BaLaZn₄ (P6/mmm) by r2SCAN → density of states N(E) averaged over approximately EF ± 0.4 eV 0.723 states/eV per atom
InAl₅ (P4/mmm), Si atom occupying an Al lattice site (site 1 of 3), 1 in 20 by LDA → density of states N(E) averaged over approximately EF ± 0.4 eV 0.406 states/eV per atom
Sr₂Zn₅Sn₃ (P4mm), neutral Sn vacancy (site 2 of 3), 30-atom cell by r2SCAN → density of states N(E) averaged over approximately EF ± 0.4 eV 0.310 states/eV per atom
Mn₂Au₄Pd₃ (C2/m) by PBEsol (remark: not the ground state) → density of states N(E) averaged over approximately EF ± 0.4 eV 0.446 states/eV per atom, spin polarization near the Fermi level -27.07 %, maximum atom-resolved spin moment 3.985 Bohr magnetons